{"formula": "ordered BeSn₀.₅Si₀.₅As₂", "sg": "I-4", "case": "vacant Sn site, in the growth that favours it most", "xc": "r2SCAN with HSE06 band edges", "remark": "further charges may be stable", "E_form (EF at midgap) [eV]": 2.49}
{"formula": "KCuZrS₃ (potassium copper zirconium sulfide)", "sg": "Cmcm", "case": "N substituting for S, site 8f at 0 0.38 0.55, in the growth that favours it most", "xc": "r2SCAN with HSE06 band edges", "E_form (EF at midgap) [eV]": 1.19}
{"formula": "intermetallic Rh₄Zn₂AlSn", "sg": "P4/mmm", "case": "(101) surface, outermost layer half a layer of Zn, subsurface 2 Rh", "xc": "DFT-r2SCAN", "mean in-plane tensile surface stress [N/m]": 1.4}
{"formula": "Lu(SeO₃)F", "sg": "P2₁/m", "case": "Hf substituting for Lu", "xc": "r2SCAN with HSE06 band edges", "unpaired-electron count n_unp at a net charge of +1": 0.00, "unpaired-electron count n_unp at a net charge of 0": 1, "unpaired-electron count n_unp at a net charge of -1": 0.00}
{"formula": "LaNiSi (lanthanum nickel silicide)", "sg": "I4₁md", "case": "neutral vacant Ni site, Ni-rich", "xc": "DFT-r2SCAN", "formation energy [eV]": 1.16}
{"formula": "GaN (gallium nitride)", "case": "Mg–In defect pair (Mg_Ga–In_Ga)", "xc": "DFT-HSE06", "remark": "a level of In_Ga–Mg_Ga(0) may be missing", "complex binding energy for Fermi energy at the valence band edge (energy released on pairing) [eV]": -0.03, "complex binding energy for neutral defects (energy released on pairing) [eV]": -0.03}
{"formula": "åkermanite-type Sr₂CuSi₂O₇", "xc": "DFT-r2SCAN", "dNN(Si–O) [Å]": 1.60, "dNN(Cu–O) [Å]": 1.92, "dNN(Sr–O) [Å]": 2.56}
{"formula": "Heusler Ni₂MnAl", "case": "(110) surface, outermost layer Ni₂MnAl, subsurface Ni₂MnAl", "xc": "DFT-r2SCAN", "mean in-plane tensile surface stress [N/m]": 2.7}